Calculated properties

Y2Cr2O7 in No. 88; HSE06 hybrid DFT; calculated band gap 1.99 eV
BaAg2SiSeS3 in No. 8; r2SCAN meta-GGA; hole effective mass at 13° from the c* axis 0.46 mₑ; b-axis hole mass mh,b 0.49 mₑ; hole effective mass mh* at 13° from [100] 0.74 mₑ
C11H16N4O5 in No. 4; r2SCAN+rVV10; average volume per atom 8.7 A^3/atom
Ba6SeS3Br2 in C2/m; r2SCAN+rVV10; ⟨V_Bader⟩(Ba) 29.0 Å^3; ⟨V_Bader⟩(Se) 42.9 Å^3; ⟨V_Bader⟩(S) 36.6 Å^3; ⟨V_Bader⟩(Br) 39.2 Å^3